Hf replacing In (HfIn) in indium telluride InTe (space group Fm-3m) (1 in 16) was studied in MS-B86bl (remark: doubtful: it includes the strain energy of another functional's geometry), where its energy of substitution equals -0.66 eV.
Te substituting for Se (site 1 of 3) in a sheet of Hf2SSe3 (1 in 18) was studied in SevenNet-0 (machine-learned potential), where its energy of substitution equals 0.66 eV.
Br substituting for S (next to 3 Mo) in NbMo3S4Se4 (space group Pmm2) (1 in 16) was studied in HSE06+D3(BJ) (remark: doubtful: it includes the strain energy of another functional's geometry), where its energy of substitution equals 0.50 eV.
Cd replacing Cu (CdCu) in yttrium copper tin sulfide YCuSnS3 (space group Ama2) (1 in 6) was studied in HSE06, where its energy of substitution equals 1.63 eV.
Al replacing Ga (AlGa) (site 1 of 2) in ordered In0.5Ga0.5Se (space group R3m) (1 in 8) was studied in r2SCAN+D3(BJ), where its energy of substitution equals -0.33 eV.
Au replacing Cd (AuCd) in AgCuCdSiTe4 (space group I-4) (1 in 5) was studied in r2SCAN, where its energy of substitution equals 1.12 eV.
Within LDA, B replacing Be (BBe) in BeH2O2 (space group P2_12_12_1) (1 in 8) (remark: doubtful: it includes the strain energy of another functional's geometry) is found to have an energy of substitution of 4.34 eV.
Pt replacing Li (PtLi) in lithium barium zirconium sulfide Li2Ba2ZrS5 (space group C2/m) (1 in 6) was studied in r2SCAN, where its energy of substitution equals 3.23 eV.